Y5ScSe6 in C2/m, #12 / r2SCAN / V/N: 23 Å^3/atom
KNaBe2F6 in C2/c / r2SCAN / shortest Be–F bond length: 1.51 angstrom / shortest Na–F bond length: 2.27 angstrom / shortest K–F bond length: 2.66 angstrom
Ni2RhSe4 in P-1, #2 / r2SCAN / V/N: 18 Å^3/atom
LaPd2Au in R-3m, #166 / r2SCAN / ε1 at 633 nm: 1.6 / imaginary part of the relative permittivity at 633 nm: 12
Ag2HfTeO6 in Fm-3m, #225 / r2SCAN / ΔHf: -1.6 eV/atom
Cs6AuH3Br2 in C2/m, #12 / r²SCAN+rVV10 shifted to the HSE06 gap / refractive index at 589 nm for light polarized at 44° to a: 1.82 / refractive index along the b axis at 589 nm: 1.84 / n(589 nm) at 30° from c: 1.85
Zr3CoB7 in Cmcm, #63 / r2SCAN / electric field gradient Vzz at Co: 4.61 ×10²¹ V/m² / ηQ(Co): 0.53 / Co quadrupolar coupling constant CQ (absolute value): 46.9 MHz / position of the highest-frequency peak in the cobalt NQR spectrum: 9.75 MHz
Rh2PtZn4 in I4/mmm, #139 / r2SCAN / ΔHf: -0.5 eV/atom